Within r2SCAN+rVV10, R-3m Bi(0001) on Fm-3m SnTe(111) is found to have a shortest nearest-neighbour distance across the interface of 3.30 Å and a dipole potential step across the interface of -0.06 eV. actinium bromide (10-11) contacted by vanadium dihydride (110) was studied in r2SCAN+rVV10 with HSE06 band edges (remark: this method failed a lab check: a barrier's change between two metals on one substrate), where its Schottky barrier Φ<sub>n</sub> equals 1.77 eV and its Schottky barrier Φ<sub>p</sub> equals 3.16 eV. Within HSE06 + spin-orbit coupling, Al0.0625Ga0.9375As/In0.1875Ga0.8125As0.75P0.25 on GaAs(110) is found to have a CBO (In<sub>0.1875</sub>Ga<sub>0.8125</sub>As<sub>0.75</sub>P<sub>0.25</sub> relative to Al<sub>0.0625</sub>Ga<sub>0.9375</sub>As) of -0.064 eV, a VBO (Al<sub>0.0625</sub>Ga<sub>0.9375</sub>As relative to In<sub>0.1875</sub>Ga<sub>0.8125</sub>As<sub>0.75</sub>P<sub>0.25</sub>) of 0.017 eV, a calculated band gap E<sub>g</sub> of Al<sub>0.0625</sub>Ga<sub>0.9375</sub>As of 1.377 eV and a calculated band gap E<sub>g</sub> of In<sub>0.1875</sub>Ga<sub>0.8125</sub>As<sub>0.75</sub>P<sub>0.25</sub> of 1.330 eV. Within r2SCAN+rVV10, Hf<sub>3</sub>Ge<sub>2</sub>(100)/Cu<sub>3</sub>Au(110) is found to have an interface separation energy of 3.28 J m-2, a shortest nearest-neighbour distance across the interface of 2.55 Å and a work function of Hf<sub>3</sub>Ge<sub>2</sub> minus that of Cu<sub>3</sub>Au of -1.37 eV. Within r2SCAN+rVV10 with HSE06 band edges, a bismuth dioxide (100)/lanthanum indate (110) junction is found to have a VBO (BiO<sub>2</sub> relative to LaInO<sub>3</sub>) of 0.23 eV and a CBO (BiO<sub>2</sub> relative to LaInO<sub>3</sub>) of -1.81 eV. platinum digermanide (101)/lanthanum oxyorthosilicate (010) was studied in r2SCAN+rVV10, where its shortest nearest-neighbour distance across the interface equals 1.91 Å and its dipole potential step across the interface equals 1.47 eV. Within r2SCAN with HSE06 band edges, the a-HfO<sub>2</sub>–crystalline AlW interface, with 7 O/nm² at the interface (remark: a learned potential made the glass; doubtful) is found to have a Schottky barrier Φ<sub>p</sub> of 4.026 eV. Fm-3m ZrN(100) on P-3m1 SnSe2(0001) was studied in r2SCAN+rVV10 (remark: this method failed a lab check: work of separation), where its interface separation energy equals 1.62 J m-2. a chromium monogermanide contact on cadmium telluride (001) was studied in r2SCAN with HSE06 band edges (remark: this method failed a lab check: a barrier's change between two contacts on one III–V crystal; this method failed a lab check: a barrier's change between two nitrides or other such compounds on Si or Ge), where its Schottky barrier Φ<sub>n</sub> equals 0.29 eV and its Schottky barrier Φ<sub>p</sub> equals 0.95 eV. Within r2SCAN+rVV10, magnesium oxide (100)/platinum(100) (remark: an idealized interface; this method failed its lab check) is found to have an inverse interface capacitance (electronic and ionic response) of -0.7 m²/F and an interface contribution to EOT (relaxed ions) of -0.2 Å. Within r2SCAN+rVV10, titanium nitride (100)/iron diarsenide (101) is found to have a shortest nearest-neighbour distance across the interface of 1.95 Å and a dipole potential step across the interface of -1.75 eV. magnesium(0001)/copper germanium telluride (101) was studied in r2SCAN+rVV10, where its interface separation energy equals 1.03 J m-2, its shortest nearest-neighbour distance across the interface equals 2.56 Å and its work function of Mg minus that of Cu<sub>2</sub>GeTe<sub>3</sub> equals -0.73 eV.